DFT results

* ordered Mg0.5Zn0.5TlF3 (space group Fm-3m), substitutional Au impurity at the Zn site (Au_{Zn}), 1/4 substitution: PBEsol total spin moment per cell 1 μB, maximum local spin moment 0.631 μB
* Co2FeAl (space group Fm-3m), Sb substituting for Fe, 1 in 8: HSE06 total spin moment per cell 37.15 μB, maximum local spin moment 3.199 μB